DFT results

r²SCAN gives AgAuZn [#44] a resistivity times mean free path along worst axis of 10.0 ×10⁻¹⁶ Ω m².
r²SCAN gives Ca$_{2}$IrGa$_{2}$ [#12] a resistivity times mean free path along worst axis of 55.2 ×10⁻¹⁶ Ω m².
r²SCAN predicts that Sr2Ge3 [Cmcm] has a resistivity times mean free path along worst axis of 56.3 ×10⁻¹⁶ Ω m².
r²SCAN gives MgNi5P [P4/mmm] a resistivity times mean free path along worst axis of 16.1 ×10⁻¹⁶ Ω m² and a spin polarisation of current of 0.0 %.
r²SCAN gives Pd$_{6}$PtBi$_{2}$ [#12] a resistivity times mean free path along worst axis of 19.3 ×10⁻¹⁶ Ω m².
r²SCAN predicts that Zr$_{2}$AlSi$_{2}$ [#15] has a resistivity times mean free path along worst axis of 18.6 ×10⁻¹⁶ Ω m².
r²SCAN gives Y$_{2}$Ni$_{2}$Pt [#71] a resistivity times mean free path along worst axis of 15.2 ×10⁻¹⁶ Ω m².
r²SCAN predicts that CaMg2 [I4/mmm] has a resistivity times mean free path along worst axis of 14.5 ×10⁻¹⁶ Ω m².